Compound  Case  Functional  Remark  E_seg at the most stable segregation site, relative to a substitutional site in bulk RuAl (negative if bound) [eV]
Ti-for-Ru substitution at the Σ5 (310)[001] symmetric tilt grain boundary in RuAl of CsCl type  solute coverage of one atom per 0.84 nm²  r2SCAN  not checked against measurements  -1.50